{"formula": "(101)-oriented SiO2 in the alpha-cristobalite phase with 4.9 surface Cl atoms per nm²", "case": "etch step (*O)3SiCl + HCl(g) + H2O(g) → (*O)2SiCl2 + *OH + H2O(g) (HCl breaking the Si-O back bond, with H2O as the proton's relay), cell area 1.63 nm²", "xc": "r2SCAN+rVV10", "remark": "charges from the smooth valence density", "Bader charge on the reacting Si in the TS [e]": 3.08, "Bader charge on the reacting Cl in the TS [e]": -0.73}